Computed values

Task: estimate the PET-OMat-S (machine-learned potential) result for Cr4Pd (Fmmm) (on the lattice of V4Pd).
Answer: lowest ω<sub>opt</sub>(Γ) (< 0 if imaginary) -84.01 cm^-1

Task: estimate the r²SCAN result for In2TiF6 (C2/m) (+3% shear strain between [001] and [010]) (remark: doubtful: it relaxed to a cell whose proportions differ from the given one's by over 8%).
Answer: lowest ω<sub>opt</sub>(Γ) (< 0 if imaginary) 25.16 cm^-1, mean high-frequency relative permittivity 3.612 and direction-averaged n(0) 1.901

Q: What does MACE-MPA-0 (machine-learned potential) give for Al<sub>2</sub>GeRu<sub>2</sub> (P-3m1, no. 164) (lattice fixed to that of Co<sub>2</sub>Al<sub>2</sub>Ge)?
A: The lowest ω<sub>opt</sub>(Γ) (< 0 if imaginary) is 132.8 cm^-1.

Task: estimate the GGA-PBEsol result for Mg3HgZn4S8 (P3m1).
Answer: lowest ω<sub>opt</sub>(Γ) (< 0 if imaginary) 21.43 cm^-1

Task: estimate the non-SCC DFTB (tight binding) result for w-BN (P63mc) (+1.5% shear strain between [11-20] and [1-100]).
Answer: lowest ω<sub>opt</sub>(Γ) (< 0 if imaginary) 461.4 cm^-1

Q: What does r²SCAN give for AsGe<sub>2</sub>P<sub>2</sub>SbZn<sub>2</sub> (P1, no. 1)?
A: The lowest ω<sub>opt</sub>(Γ) (< 0 if imaginary) is 76.71 cm^-1.

Task: estimate the GGA-PBEsol result for NiSiSr (P4/nmm, no. 129).
Answer: lowest ω<sub>opt</sub>(Γ) (< 0 if imaginary) 86.50 cm^-1

Q: What does r2SCAN+D3(BJ) give for Hf<sub>3</sub>S<sub>2</sub>Se<sub>3</sub>Te (P3m1, no. 156) (under biaxial strain of -0.8% in the (0001) plane)?
A: The lowest ω<sub>opt</sub>(Γ) (< 0 if imaginary) is 17.48 cm^-1.

Q: What does PET-OMat-S (machine-learned potential) give for NiPRh (F-43m, no. 216)?
A: The lowest ω<sub>opt</sub>(Γ) (< 0 if imaginary) is 232.0 cm^-1.

Q: What does GGA-PBEsol give for SrMg2H6 (P-31m)?
A: The lowest ω<sub>opt</sub>(Γ) (< 0 if imaginary) is 64.35 cm^-1, the mean high-frequency relative permittivity is 3.796, the direction-averaged n(0) is 1.948 and the signed birefringence (n<sub>ε</sub> − n<sub>ω</sub>) is -0.052.

Q: What does PET-MAD-S 1.6 (machine-learned potential) give for CaF2 (Pnma)?
A: The lowest ω<sub>opt</sub>(Γ) (< 0 if imaginary) is 92.26 cm^-1.

Task: estimate the HSE result for La2AlSi2 (Immm).
Answer: lowest ω<sub>opt</sub>(Γ) (< 0 if imaginary) 115.7 cm^-1